## MgO [P42/mnm]
r2SCAN results
calculated smallest direct gap: 4.130 eV
measured: MgO (Fm-3m): band gap 7.77 eV

## Ga4InSb5 [R3m], uniaxial strain ε = -0.5% along [0001]
PBEsol results
energy relative to the unstrained cell: 0.232 meV/atom
uniaxial stress, positive in tension: -0.423 GPa